Simulation summary

compound; case; theory; net spin magnetization summed over all Au sites [electrons]; net spin magnetization summed over all H sites [electrons]; net spin magnetization summed over all Si sites [electrons]
diamond cubic Si; Au at a substitutional site neighboring a H interstitial, defect charge -1, electron spin 1/2, point symmetry ~C1; r²SCAN on HSE06 geometries; 0.15; 0.02; 0.83